Simulation summary

Calculations on CdHgS2 (R3m) (at 1.5 GPa) with PET-OMat-S (machine-learned potential) yield an atomic volume of 25.8 Å³/atom.